{"formula": "Na/In co-substituted wurtzite ZnO with cation-site fractions of 25% Na and 25% In", "case": "stress-free, one quasi-random Zn24Na12In12O48 cell", "xc": "r²SCAN", "remark": "not checked against measurements", "unit-cell edge length a [angstrom]": 3.440, "lattice parameter c [angstrom]": 5.185}
{"formula": "the gas-phase protolysis Rh(EtCp)(cod) + HCl → Rh(cod)Cl + EtCpH", "case": "EtCpH: 1-ethylcyclopentadiene, cod: 1,5-cyclooctadiene", "xc": "transition-state theory with Eckart tunneling on r2SCAN-D4//ωB97X-D3(BJ)", "remark": "the same calculation in ωB97M-V missed its lab check on rates", "log10 of the bimolecular rate constant in cm³/(molecule·s) at 100 °C (high-pressure limit)": -20.6, "log10 of the bimolecular rate constant in cm³/(molecule·s) at 200 °C (high-pressure limit)": -19.1, "log10 of the bimolecular rate constant in cm³/(molecule·s) at 300 °C (high-pressure limit)": -18.1, "log10 of the bimolecular rate constant in cm³/(molecule·s) at 400 °C (high-pressure limit)": -17.4}
{"formula": "non-crystalline In–Ga–Zn oxide with [In]:[Ga]:[Zn] = 1:3:2", "case": "In atom (bonded to 6 O; 3.65 Å from the defect) at an O vacancy (charge 0; the missing O was bonded to 3 Ga; nearest metals Ga at 1.6 Å, Ga at 2.5 Å, Zn at 2.6 Å, Ga at 2.6 Å and Ga at 3.3 Å)", "xc": "r²SCAN", "remark": "not checked against measurements; a learned potential made the glass; with the core hole its sign may differ", "In 1s binding energy shift in the initial-state approximation, relative to the In mean in the pristine film [eV]": 0.11, "In 1s BE shift (initial state only, same atom, defective minus pristine) [eV]": -0.16}
{"formula": "GaP (F-43m) with Si on 3.12% of the Ga sites (7.7×10²⁰ cm⁻³)", "case": "periodic array of neutral dopants, at the undoped r2SCAN lattice, no spin-orbit coupling", "xc": "HSE06 on r2SCAN geometries", "remark": "this method missed its lab check; the sampled k-points may miss some valleys", "Fermi energy referenced to the VBM [eV]": 2.423, "optical (conductivity) effective mass of electrons [m₀]": 0.438, "bare plasma frequency ωp [eV]": 1.56}
{"formula": "polar Pca2₁ ZrO₂ containing Sc on 12.5% of cation sites together with compensating O-site vacancies on 3.12% of O sites", "case": "(001) film at +2% biaxial strain, one quasi-random Zr28Sc4O62 cell, single domain, axis 1 the long one and 3 along the polarization as counted from fluorite", "xc": "GGA-PBEsol", "remark": "not checked against measurements", "clamped-film piezoelectric coefficient d33,f along the film normal [pm/V]": -4.65}
{"formula": "Pt at the coincidence interface of Cu(111) with Si-terminated 3C-SiC(111)", "case": "most stable site, one solute atom per 0.72 nm², matched at 13:9 surface cells, rotated by 13.9°, SiC strained by -1.4% and -1.4%", "xc": "r²SCAN", "remark": "an idealized interface, with no sites tried inside the SiC", "nearest Si neighbor distance of the Pt solute [angstrom]": 2.33, "nearest Cu neighbor distance of the Pt solute [angstrom]": 2.56, "net Bader charge of the Pt solute [e]": -1.16, "m_Hirshfeld of the Pt solute [Bohr magnetons]": 0.00, "Voronoi atomic volume of segregated Pt [Å3]": 12.6}
{"formula": "gas-phase abstraction reaction of WCl₆ with GeH₃ to give WCl₅ and GeH₃Cl", "xc": "ωB97M-V//ωB97X-D3(BJ)", "remark": "this method missed its lab check on transition metals' reaction enthalpies; strong spin-orbit coupling is left out", "298 K reaction enthalpy [kJ mol⁻¹]": -217.0, "free enthalpy of reaction ΔrG at 100 °C and 1 bar [kJ mol⁻¹]": -226.5, "free enthalpy of reaction ΔrG at 200 °C and 1 bar [kJ mol⁻¹]": -228.8, "free enthalpy of reaction ΔrG at 300 °C and 1 bar [kJ mol⁻¹]": -231.0, "free enthalpy of reaction ΔrG at 400 °C and 1 bar [kJ mol⁻¹]": -233.1}
{"formula": "alpha-quartz silica", "sg": "P3₂21", "case": "Zr_Si-Oᵢ complex, charge +1, spin 1/2, about C1 symmetry, nucleus: O with 1 O at 1.31 Å and 1 Zr at 2.32 Å, part of the defect and with the most spin", "xc": "HSE", "isotropic hyperfine interaction with the oxygen-17 nucleus [MHz]": -48.7, "anisotropic ¹⁷O hyperfine coupling constant b (A∥ = a + 2b) [MHz]": -111, "¹⁷O quadrupole coupling constant [MHz]": 17.0, "electric field gradient asymmetry parameter": 0.67, "Voronoi spin population of the atom [electrons]": 0.644, "local s-channel spin population (PAW-sphere projection) [electrons]": 0.010}
{"formula": "antipolar orthorhombic (Pbca) HfO2 with Sr on 6.25% of the cation sites and Mo on 6.25% of the cation sites", "case": "stress-free, one quasi-random Hf28Sr2Mo2O64 cell", "xc": "LDA", "remark": "not checked against measurements", "minimum pseudocubic lattice parameter [angstrom]": 4.979, "intermediate pseudocubic lattice parameter [angstrom]": 5.030, "largest pseudocubic lattice parameter [angstrom]": 5.184}
{"formula": "a-InGaZnO₄ with 6.9 surface OH sites per nm²", "case": "band of the bend of OH bonded to Ga and In (one mode per cell) at the reacting site after the step O-HfCl3* + H2O → O-HfCl2(OH)* + HCl (earlier: HfCl4 binds at O-H and loses Cl as HCl), 1.2 nm² cell", "xc": "GGA-PBEsol", "remark": "not checked against measurements; one small patch, and a learned potential made the glass; other bonds also changed, which the equation doesn't show; the product may have lower forms", "IIR per cell (E ⊥ surface) [km/mol]": 4.0}
{"formula": "clean monoclinic HfO₂(-111) slab", "case": "F atom (in F4W; bonded to W, and to Hf of the surface; F-W 2.02 Å, F-surface Hf 2.17 Å) of the adsorbed product of the step WF5* → WF4* + F* (earlier: WF6 dissociates at its bond to F), coverage 0.76 per nm²", "xc": "r2SCAN ΔSCF on r2SCAN+rVV10 geometries", "remark": "its lab check passed, but had no case like this; the product may have lower forms", "EB(F 1s) (adsorbate-free surface E_vac = 0, calibrated to one experimental line) [eV]": 690.89}
{"formula": "AlH3(N(CH3)3) adsorbed on Al/Sc-terminated Al3Sc(111) precovered with 2.5 (MeCp) per nm²", "case": "2.03 nm² cell", "xc": "rev-vdW-DF2", "remark": "the surface itself rearranges; the layer rearranges into a higher form than its reference, and a lower one may exist; it may split as it lands; may include a further rebuilding of the surface", "q_Bader(ads) [e]": -0.10, "ΔΦ_ads [eV]": -0.48, "largest harmonic frequency of the adsorbed species [1/cm]": 3058}